Computed values

## YGaAlN3 (space group P3m1)
PET-OMat-S (machine-learned potential) results
remark: doubtful: the cell is unstable against strain in DFT
bulk modulus: 136 GPa

## PbSiGe2 (space group Pmm2), on the lattice of SnSiGe2
LDA results
bulk modulus: 73 GPa

## Ge5C3 (space group P-43m)
r²SCAN results
bulk modulus: 137 GPa

## YIr5 (space group P6/mmm)
MACE-MPA-0 (machine-learned potential) results
bulk modulus: 239 GPa